## crystal of GeO$_{2}$ with aluminum doping of 10^15.1 per cm³, thermally annealed at 1000 °C following 1000 °C growth at anion share 1 under hydrogen at 10^0 bar
HSE (33% exact exchange) defect energies in mass-action equations results
remark: hydrogen from H2 or its compound with the anion, whichever gives it the lower chemical potential
E$_{F}$(300 K): 0.513 eV
μ − μ$_{sat}$: -1.67 eV

## ZnO:Na ([Na] = 10^15.9 cm⁻³, growth temperature 900 °C, anion share 1)
VASP (PBEsol) results
E$_{F}$(300 K): 0.256 eV
acceptor ionisation energy: 0.234 eV
log10 of the solubility limit in cm⁻³: 20.43
μ − μ$_{sat}$: -1.32 eV

## magnesium-doped c-GaN with a doping level of 10^15.8 cm⁻³, grown in 10^−1 bar of hydrogen at 900 °C (anion share 1) and post-annealed at 800 °C
Our DFT code (r²SCAN) results
remark: hydrogen from H2 or its compound with the anion, whichever gives it the lower chemical potential
E$_{F}$(300 K): 0.250 eV
acceptor ionisation energy: 0.127 eV